{"formula": "β-Si3N4 (0001) with surface densities of 6.0 nm⁻² for NH2 and 6.0 nm⁻² for NH", "case": "surface N atom (bonded to 2 H and Si, and to Al of the adsorbate; level with the adsorbate-free surface's top heavy atom; one of 2 alike) beside the adsorbed product of the step N-AlMe(OiPr)* + NH3 → N-Al(NH2)(OiPr)* + CH4 (earlier: AlMe2(OiPr) monomer binds at N-H and loses Me as CH4), areal coverage of 0.67 per square nanometer", "xc": "r²SCAN+rVV10", "remark": "the product may have lower forms", "shortest N–H bond length [Å]": 1.01, "largest bond length d(N–H) [Å]": 1.02, "interatomic distance between bonded N and Si atoms [Å]": 1.77, "N–Al(ads) bond length [Å]": 2.23}
{"formula": "(NH2 + H)/Si(100)-(2×1) (one pair per dimer, all NH2 on one side of the row)", "case": "surface N atom (bonded to 2 H, and to C of the adsorbate; donating an H bond to N; 0.9 Å above the adsorbate-free surface's top heavy atom) beside reacted CO (turned into CH2NO (with NH2 from the slab, on Si)), areal coverage of 0.85 per square nanometer", "xc": "r²SCAN+rVV10", "remark": "other products may be lower", "shortest N–H bond length [Å]": 1.01, "largest bond length d(N–H) [Å]": 1.02, "N–C(ads) bond length [Å]": 1.34, "H···N distance of the donated hydrogen bond [Å]": 2.01}
{"formula": "α-quartz SiO2(0001) with 9.7 geminal silanols per nm²", "case": "N atom (in a molecule with no bond to the surface; bonded to 2 H and 2 C; donating 2 H bonds to O) of intact adsorbed HNMe2, coverage 0.70 per nm²", "xc": "r²SCAN+rVV10", "shortest N–H bond length [Å]": 1.03, "largest bond length d(N–H) [Å]": 1.18, "interatomic distance between bonded N and C atoms [Å]": 1.47, "minimum d(H···A) for hydrogen bonds donated to O [Å]": 1.31, "height along the surface normal, measured from the adsorbate-free slab's topmost heavy atom [Å]": 1.8}
{"formula": "AlN(0001), with NH2 on three in four of the top Al atoms and NH3 on the rest", "case": "surface N atom (bonded to 2 H, and to Si of the adsorbate; donating an H bond to N; 3.0 Å above the adsorbate-free surface's top heavy atom) beside reacted SiCl4 (split into Cl3H2NSi (with NH2 from the slab, with no bond to the surface) and Cl (on Al)), coverage 1.00 per nm²", "xc": "r²SCAN+rVV10", "remark": "the slab has an unscreened polarization field; other products may be lower", "shortest N–H bond length [Å]": 1.01, "largest bond length d(N–H) [Å]": 1.02, "N–Si(ads) bond length [Å]": 1.67, "H···N distance of the donated hydrogen bond [Å]": 2.16}
{"formula": "bare a-InGaZnO4", "case": "N atom (bonded to 3 H, and to Zn of the surface; donating an H bond to O) of intact adsorbed NH3, areal coverage of 0.86 per square nanometer", "xc": "r²SCAN+rVV10", "remark": "one small patch, and a learned potential made the glass", "shortest N–H bond length [Å]": 1.01, "largest bond length d(N–H) [Å]": 1.04, "N–Zn bond length to the surface [Å]": 2.04, "H···O distance of the donated hydrogen bond [Å]": 1.90, "height along the surface normal, measured from the adsorbate-free slab's topmost heavy atom [Å]": 0.3}